First-principles data

We ran DFT-PBE on Ru3IrSi2 (P4/mmm) and found that its computed bandgap energy is 0.00 eV.
We ran DFT-HSE06 on Ca3SiN3 (R-3) and found that its computed bandgap energy is 1.11 eV.
We ran DFT-HSE06 on Li7Ag5S6 (C2) and found that its computed bandgap energy is 2.25 eV.
When InSbO₄ (P2₁2₁2, No. 18) is calculated with r²SCANh, the computed bandgap energy is 2.65 eV.